DFT results

At the LC-ωPBE-D3(BJ)/SMD//B3LYP-D4 level, the aqueous cleavage of the Si-Si bond of Si(SiH3)(CH3)(OH)-SiH3 (a cluster model of silicon with carbon) by HF2⁻ (3 added explicit waters, c(etchant) = 1 mol/L, along the associative path) (remark: this method missed its lab check) shows an overall free-energy barrier ΔG‡ (25 °C, largest climb from the reactants or any earlier minimum) of 87.0 kJ/mol and a log10(k_Eyring/s⁻¹) per bond at 25 °C with 1 mol/L etchant of -2.5.

At the ωB97M-V/C-PCM//B3LYP-D4 level, the F⁻-assisted Si–O hydrolysis step in the aqueous etching of SiO2 (modeled by the Si(OSiH3)2F-OSiH3 cluster) (3 added explicit waters, c(etchant) = 1 mol/L, along the associative path) (remark: this method missed its lab check) shows an overall free-energy barrier ΔG‡ (25 °C, largest climb from the reactants or any earlier minimum) of 48.4 kJ/mol and a log10(k_Eyring/s⁻¹) per bond at 25 °C with 1 mol/L etchant of 4.3.

According to LC-ωPBE-D3(BJ)/SMD//B3LYP-D4, the aqueous cleavage of the Si-N bond of Si(NH2)2F-NHSiH3 (a cluster model of silicon nitride) by H3PO4 (3 further explicit waters, etchant at 1 mol/L, associative path) (remark: this method missed its lab check; probably overstates the barrier, as another protonated group would leave first; ωB97M-V's Si-N barriers are far below those from measured etch rates) has an overall free-energy barrier ΔG‡ (25 °C, largest climb from the reactants or any earlier minimum) of 33.0 kJ/mol and a log10(k_Eyring/s⁻¹) per bond at 25 °C with 1 mol/L etchant of 7.0.

According to LC-ωPBE-D3(BJ)/SMD//B3LYP-D4, the aqueous cleavage of the Si-Si bond of Si(BH3⁻)(SiH3)(OH)-SiH3 (a cluster model of silicon with boron) by water (direct mechanism in pure water, no adduct, 3 extra explicit H2O) (remark: this method missed its lab check) has an overall free-energy barrier ΔG‡ (25 °C, largest climb from the reactants or any earlier minimum) of 126.5 kJ/mol and a base-10 logarithm of the per-bond Eyring rate (s⁻¹) in neat water at 25 °C of -9.4.

At the ωB97M-V/C-PCM//B3LYP-D4 level, the aqueous cleavage of the Si-O bond of Si(CH3)2-O in the ring Si(CH3)2O(SiH2O)2 (a cluster model of a low-k organosilicate) by water (helped by H3PO4) (3 further explicit waters, etchant at 1 mol/L, direct path with no adduct) (remark: this method missed its lab check) shows an overall free-energy barrier ΔG‡ (25 °C, largest climb from the reactants or any earlier minimum) of 99.1 kJ/mol and a log10(k_Eyring/s⁻¹) per bond at 25 °C with 1 mol/L etchant of -4.6.

At the LC-ωPBE-D3(BJ)/SMD//B3LYP-D4 level, the Si–O bond-breaking reaction of the SiO2 model cluster SiF3-OSiH3 with HF and AcOH in water (3 more waters included explicitly, 1 mol dm⁻³ etchant with its components already associated, proceeds associatively, not by the lowest path found) (remark: this method missed its lab check) shows an overall free-energy barrier ΔG‡ (25 °C, largest climb from the reactants or any earlier minimum) of 32.2 kJ/mol.

According to r2SCAN-D4/SMD//B3LYP-D4, H3PO4-mediated Si–N bond cleavage in the Si(NHSiH3)2(OH)-NHSiH3 cluster model of SiN_x in water (3 added explicit waters, c(etchant) = 1 mol/L, along the associative path) (remark: this method missed its lab check; the vibrations don't confirm a saddle; ωB97M-V's Si-N barriers are far below those from measured etch rates) has an overall free-energy barrier ΔG‡ (25 °C, largest climb from the reactants or any earlier minimum) of 41.1 kJ/mol and a log10(k_Eyring/s⁻¹) per bond at 25 °C with 1 mol/L etchant of 5.6.

At the LC-ωPBE-D3(BJ)/SMD//B3LYP-D4 level, the wet-etch step in which H3PO4 in water breaks the In-Sb bond of the InSb cluster model InCl2(H2O)-SbH2 (with 3 extra explicit water molecules and 1 M etchant, route where the new group first attaches to the metal) (remark: this method missed its lab check; the metal has fewer neighbors than in many solids, so may react far more easily than its film; the metal may hold too few waters; ωB97M-V's barriers on metals are below measured ones) shows an overall free-energy barrier ΔG‡ (25 °C, largest climb from the reactants or any earlier minimum) of 84.6 kJ/mol and a log10(k_Eyring/s⁻¹) per bond at 25 °C with 1 mol/L etchant of -2.0.

At the ωB97M-V/C-PCM//B3LYP-D4 level, the cleavage of the In–N bond by aqueous OH⁻ in the In(OH)2(H2O)-NHIn(OH)2(H2O) cluster model of InN (1 M etchant, +3 explicit H2O, hydrolytic cleavage) (remark: this method missed its lab check; the metal has fewer neighbors than in many solids, so may react far more easily than its film; the metal may hold too few waters; ωB97M-V's barriers on metals are below measured ones; forms with a further bridge, which can be much lower, were left out) shows an overall free-energy barrier ΔG‡ (25 °C, largest climb from the reactants or any earlier minimum) of 50.7 kJ/mol and a log10(k_Eyring/s⁻¹) per bond at 25 °C with 1 mol/L etchant of 3.9.

At the ωB97M-V/C-PCM//B3LYP-D4 level, HCl-mediated Si–N bond cleavage in the SiF3-N(SiH3)2 cluster model of SiN_x in water (3 more waters included explicitly, 1 mol dm⁻³ etchant with its components already associated, proceeds associatively, not by the lowest path found) (remark: this method missed its lab check; ωB97M-V's Si-N barriers are far below those from measured etch rates) shows an overall free-energy barrier ΔG‡ (25 °C, largest climb from the reactants or any earlier minimum) of 65.4 kJ/mol.

At the ωB97M-V/C-PCM//B3LYP-D4 level, aqueous W-O scission with the HF/H3O⁺ pair as the etchant (WO2(OH)-OWO2OH cluster for WO3) (explicit solvation by 3 extra waters, 1 molar etchant in preassociated form, bond from metal to entering group formed first) (remark: this method missed its lab check; the metal has fewer neighbors than in many solids, so may react far more easily than its film; the metal may hold too few waters; ωB97M-V's barriers on metals are below measured ones; forms with a further bridge, which can be much lower, were left out) shows an overall free-energy barrier ΔG‡ (25 °C, largest climb from the reactants or any earlier minimum) of 55.0 kJ/mol and a log10 of the per-bond transition state theory rate in s⁻¹ at 25 °C with 1 M preformed etchant complex of 3.2.

At the LC-ωPBE-D3(BJ)/SMD//B3LYP-D4 level, aqueous acid attack by H3O⁺ on cluster-modeled low-k organosilicate (Si(OSiH3)(CH3)2-OSiH3) with hydrolytic Si-O bond rupture (3 added explicit waters, c(etchant) = 1 mol/L, along the associative path) (remark: this method missed its lab check; probably too high, as the hydronium must stay beside the bond) shows an overall free-energy barrier ΔG‡ (25 °C, largest climb from the reactants or any earlier minimum) of 88.2 kJ/mol and a log10(k_Eyring/s⁻¹) per bond at 25 °C with 1 mol/L etchant of -2.7.

At the DLPNO-CCSD(T)/CBS//B3LYP-D4 plus ωB97M-V/SMD solvation level, the Si-Si bond-breaking attack of HF2⁻(aq) on the Si(SiH3)F2-SiH3 cluster model of silicon (3 additional explicit H₂O, etchant at 1 mol L⁻¹, alternative pathway (associative) rather than the lowest found) (remark: this method missed its lab check; the vibrations don't confirm a saddle) shows an overall free-energy barrier ΔG‡ (25 °C, largest climb from the reactants or any earlier minimum) of 70.3 kJ/mol.

At the LC-ωPBE-D3(BJ)/SMD//B3LYP-D4 level, the rupture of the Si–N bond of Si(OH)3-NHSiH3 (a molecular model of silicon nitride) by the HF2⁻ anion together with the NH4⁺ cation in water (1 M pre-complexed etchant, +3 explicit H2O, associative route) (remark: this method missed its lab check; ωB97M-V's Si-N barriers are far below those from measured etch rates) shows an overall free-energy barrier ΔG‡ (25 °C, largest climb from the reactants or any earlier minimum) of 54.0 kJ/mol and a log10 of the per-bond transition state theory rate in s⁻¹ at 25 °C with 1 M preformed etchant complex of 3.3.

According to ωB97M-V/SMD//B3LYP-D4, the aqueous cleavage of the Si-O bond of Si(C2H5)(OH)2-OSiH3 (a cluster model of a low-k film or a silane's monolayer) by HF (3 added explicit waters, c(etchant) = 1 mol/L, along the associative path) (remark: this method missed its lab check) has an overall free-energy barrier ΔG‡ (25 °C, largest climb from the reactants or any earlier minimum) of 70.1 kJ/mol, a log10(k_Eyring/s⁻¹) per bond at 25 °C with 1 mol/L etchant of 0.5 and a log10 k_Eyring (second order, per bond, k in L mol⁻¹ s⁻¹, dilute limit, 25 °C) of 0.5.

At the r2SCAN-D4/SMD//B3LYP-D4 level, H3PO4-mediated Si–N bond cleavage in the Si(NHSiH3)F2-NHSiH3 cluster model of SiN_x in water (3 additional explicit H₂O, etchant at 1 mol L⁻¹, alternative pathway (associative) rather than the lowest found) (remark: this method missed its lab check; ωB97M-V's Si-N barriers are far below those from measured etch rates) shows an overall free-energy barrier ΔG‡ (25 °C, largest climb from the reactants or any earlier minimum) of 29.1 kJ/mol.

At the LC-ωPBE-D3(BJ)/SMD//B3LYP-D4 level, the aqueous cleavage of the Si-O bond of Si(OSi(OH)3)F2-OSi(OH)3 (a cluster model of SiO2) by water (associative reaction in pure water with 3 more waters included explicitly) (remark: this method missed its lab check) shows an overall free-energy barrier ΔG‡ (25 °C, largest climb from the reactants or any earlier minimum) of 38.0 kJ/mol and a base-10 logarithm of the per-bond Eyring rate (s⁻¹) in neat water at 25 °C of 6.1.

According to PBE0-D3(BJ)/SMD//B3LYP-D4, Si-Ge bond breaking by F⁻(aq) in SiGe modeled as a SiH(GeH3)F-GeH3 cluster (3 added explicit waters, c(etchant) = 1 mol/L, along the associative path) (remark: this method missed its lab check; ωB97M-V's barriers for Ge and SiGe are far above those from measured etch rates) has an overall free-energy barrier ΔG‡ (25 °C, largest climb from the reactants or any earlier minimum) of 51.6 kJ/mol and a log10(k_Eyring/s⁻¹) per bond at 25 °C with 1 mol/L etchant of 3.8.

According to ωB97M-V/C-PCM//B3LYP-D4, B-O bond cleavage in B(OH)F-OSi(OH)3 (a borosilicate glass cluster model) by F⁻ in aqueous solution (3 added explicit waters, c(etchant) = 1 mol/L, along the associative path) (remark: this method missed its lab check; rough, as its top isn't a saddle) has an overall free-energy barrier ΔG‡ (25 °C, largest climb from the reactants or any earlier minimum) of 104.3 kJ/mol and a log10(k_Eyring/s⁻¹) per bond at 25 °C with 1 mol/L etchant of -5.5.

According to LC-ωPBE-D3(BJ)/SMD//B3LYP-D4, the aqueous oxidation of the Si-H bond of Si-H at a corner of a ten-atom cage cut from silicon and capped with H, as on a (111) face (a cluster model of silicon) by peracetic acid (3 further explicit waters, etchant at 1 mol/L, one-step oxidation) (remark: this method missed its lab check; B3LYP-D4 and ωB97M-V disagree, so the saddle may be misplaced) has an overall free-energy barrier ΔG‡ (25 °C, largest climb from the reactants or any earlier minimum) of 156.8 kJ/mol and a log10(k_Eyring/s⁻¹) per bond at 25 °C with 1 mol/L etchant of -14.7.

At the r2SCAN-D4/SMD//B3LYP-D4 level, the Si-Si bond-breaking attack of OH⁻(aq) on the Si(OH)3-SiH3 cluster model of silicon (6 added explicit waters, c(etchant) = 1 mol/L, along the associative path) (remark: this method missed its lab check) shows an overall free-energy barrier ΔG‡ (25 °C, largest climb from the reactants or any earlier minimum) of 57.2 kJ/mol and a log10(k_Eyring/s⁻¹) per bond at 25 °C with 1 mol/L etchant of 2.8.

According to r2SCAN-D4/SMD//B3LYP-D4, the aqueous cleavage of the In-O bond of [In(OH)3-OSi(OH)3]⁻ (a cluster model of a silicate of In) by acid hydrolysis with H3O⁺ (1 M etchant, +3 explicit H2O, hydrolytic cleavage) (remark: this method missed its lab check; the metal has fewer neighbors than in many solids, so may react far more easily than its film; the metal may hold too few waters; ωB97M-V's barriers on metals are below measured ones; forms with a further bridge, which can be much lower, were left out) has an overall free-energy barrier ΔG‡ (25 °C, largest climb from the reactants or any earlier minimum) of 37.0 kJ/mol and a log10(k_Eyring/s⁻¹) per bond at 25 °C with 1 mol/L etchant of 6.3.

At the PBE0-D3(BJ)/SMD//B3LYP-D4 level, the aqueous cleavage of the Si-O bond of Si(C3H7)(OH)2-OSiH3 (a cluster model of a low-k film or a silane's monolayer) by HF with H3O⁺ (1 M pre-complexed etchant, +3 explicit H2O, associative route) (remark: this method missed its lab check) shows an overall free-energy barrier ΔG‡ (25 °C, largest climb from the reactants or any earlier minimum) of 71.5 kJ/mol and a log10 of the per-bond transition state theory rate in s⁻¹ at 25 °C with 1 M preformed etchant complex of 0.3.

At the ωB97M-V/SMD//B3LYP-D4 level, the aqueous cleavage of the Si-N bond of Si(NH2)3-NH2 (a cluster model of silicon nitride) by acid hydrolysis with H3O⁺ (3 further explicit waters, etchant at 1 mol/L, an alternative to the lowest path found, associative path) (remark: this method missed its lab check; ωB97M-V's Si-N barriers are far below those from measured etch rates) shows an overall free-energy barrier ΔG‡ (25 °C, largest climb from the reactants or any earlier minimum) of 38.9 kJ/mol.

According to PBE0-D3(BJ)/SMD//B3LYP-D4, the aqueous cleavage of the Ge-Ge bond of GeH2(OH)-GeH3 (a cluster model of germanium) by HF2⁻ (3 further explicit waters, etchant at 1 mol/L, an alternative to the lowest path found, associative path) (remark: this method missed its lab check; ωB97M-V's barriers for Ge and SiGe are far above those from measured etch rates) has an overall free-energy barrier ΔG‡ (25 °C, largest climb from the reactants or any earlier minimum) of 125.1 kJ/mol.

According to ωB97M-V/SMD//B3LYP-D4, the reaction SiH3-OH + HF + H3O⁺ (Si–O cleavage, aq) (1 M pre-complexed etchant, +3 explicit H2O, associative route) (remark: this method missed its lab check) has an overall free-energy barrier ΔG‡ (25 °C, largest climb from the reactants or any earlier minimum) of 45.6 kJ/mol and a log10 of the per-bond transition state theory rate in s⁻¹ at 25 °C with 1 M preformed etchant complex of 4.8.

At the LC-ωPBE-D3(BJ)/SMD//B3LYP-D4 level, the aqueous reaction between HF and SiCl2(OH)-Cl that breaks the Si–Cl bond (3 added explicit waters, c(etchant) = 1 mol/L, along the associative path) (remark: this method missed its lab check) shows an overall free-energy barrier ΔG‡ (25 °C, largest climb from the reactants or any earlier minimum) of 49.7 kJ/mol and a log10(k_Eyring/s⁻¹) per bond at 25 °C with 1 mol/L etchant of 4.1.

At the PBE0-D3(BJ)/SMD//B3LYP-D4 level, the reaction in which solvent water hydrolyzes the Zr–N bond of a ZrF3-NHZr(OH)3 cluster mimicking an oxidized zirconium nitride surface (model with 3 extra explicit waters, bond hydrolysis in pure water) (remark: this method missed its lab check; the metal has fewer neighbors than in many solids, so may react far more easily than its film; the metal may hold too few waters; ωB97M-V's barriers on metals are below measured ones; forms with a further bridge, which can be much lower, were left out) shows an overall free-energy barrier ΔG‡ (25 °C, largest climb from the reactants or any earlier minimum) of 62.0 kJ/mol and a base-10 logarithm of the per-bond Eyring rate (s⁻¹) in neat water at 25 °C of 1.9.

According to DLPNO-CCSD(T)/CBS//B3LYP-D4 plus ωB97M-V/SMD solvation, Si–O bond hydrolysis of the low-k SiCOH model cluster Si(CH3)2F-OSiH3 in liquid water (associative reaction in pure water with 3 more waters included explicitly) (remark: this method missed its lab check; a lower path may exist) has an overall free-energy barrier ΔG‡ (25 °C, largest climb from the reactants or any earlier minimum) of 121.1 kJ/mol and a base-10 logarithm of the per-bond Eyring rate (s⁻¹) in neat water at 25 °C of -8.4.

According to LC-ωPBE-D3(BJ)/SMD//B3LYP-D4, the aqueous cleavage of the Ga-P bond of Ga(OH)2(H2O)-PH2 (a cluster model of GaP) by acid hydrolysis with H3O⁺ (6 further explicit waters, etchant at 1 mol/L, hydrolysis) (remark: this method missed its lab check; the metal has fewer neighbors than in many solids, so may react far more easily than its film; the metal may hold too few waters; ωB97M-V's barriers on metals are below measured ones) has an overall free-energy barrier ΔG‡ (25 °C, largest climb from the reactants or any earlier minimum) of 58.0 kJ/mol and a log10(k_Eyring/s⁻¹) per bond at 25 °C with 1 mol/L etchant of 2.6.

According to ωB97M-V/C-PCM//B3LYP-D4, water-induced Ge–Si bond scission in aqueous Ge(SiH3)2F-SiH3 (a molecular model of SiGe) (associative reaction in pure water with 3 more waters included explicitly) (remark: this method missed its lab check; ωB97M-V's barriers for Ge and SiGe are far above those from measured etch rates) has an overall free-energy barrier ΔG‡ (25 °C, largest climb from the reactants or any earlier minimum) of 175.2 kJ/mol and a base-10 logarithm of the per-bond Eyring rate (s⁻¹) in neat water at 25 °C of -17.9.

At the LC-ωPBE-D3(BJ)/SMD//B3LYP-D4 level, the aqueous cleavage of the Ge-H bond of Ge(GeH3)2(OH)-H (a cluster model of germanium) by HF (3 further explicit waters, etchant at 1 mol/L, direct path with no adduct) (remark: this method missed its lab check; ωB97M-V's barriers for Ge and SiGe are far above those from measured etch rates) shows an overall free-energy barrier ΔG‡ (25 °C, largest climb from the reactants or any earlier minimum) of 130.6 kJ/mol and a log10(k_Eyring/s⁻¹) per bond at 25 °C with 1 mol/L etchant of -10.1.